First-principles data

* Fe2 Hf3 Si4(010) surface in C2/m, No. 12, 7.8 Å film: HSEsol (remark: doubtful: it includes the strain energy of another functional's geometry) γ_surf 1.7 J/m²
* Be1 Mg1 Se2(010) surface in Cm, No. 8, 5.8 Å film: HISS (remark: doubtful: it includes the strain energy of another functional's geometry) γ_surf 0.5 J/m²
* NiCu in R-3m, (10-11) surface, 6.4 Å film: PET-OMat-S (machine-learned potential) γ_surf 1.9 J/m²
* Hf2 Rh3 Ti1(110) surface in P4/mmm, No. 123, 8.7 Å film: PBEsol γ_surf 1.9 J/m²